1. an O vacancy with added S near the interface of HfO2 on Si(001), 0.3 Å into the amorphous HfO2 from interface 1, the upper (001) face of Si against HfO2: r2SCAN (remark: one site in one model; the defect moves or rebonds away from this site; a nearby site is lower; includes a wider rearrangement of the stack; not checked against measurements) energy gained on binding a free sulfur atom when the Fermi level lies at the valence band maximum of silicon 5.57 eV
2. Si dangling bond (backed by two Si and one O) with added S near the interface of SiO2 on Si0.75Ge0.25(001) strained to Si, within Si0.75Ge0.25, 0.8 Å from interface no. 2: r2SCAN (remark: one site in one model; the site was built around H, so may be tight; a lower structure may be missing; the passivant also bonds to other atoms; not checked against measurements) E_bind of S (isolated-atom reference, positive = stable against loss of the atom), same charge +1 with and without the atom 3.34 eV, E_bind of S (isolated-atom reference, positive = stable against loss of the atom), same charge 0 with and without the atom 3.22 eV, E_bind of S (isolated-atom reference, positive = stable against loss of the atom), same charge -1 with and without the atom 3.95 eV, binding energy with respect to free atomic sulfur (positive if favorable) for a Fermi level at the Si0.75Ge0.25 valence band edge 3.34 eV, S binding energy Eb (free-atom reference, positive if bound, EF at Si0.75Ge0.25 midgap) 3.34 eV, BE w.r.t. free S atom (positive = bound, EF at Si0.75Ge0.25 CB edge) 3.63 eV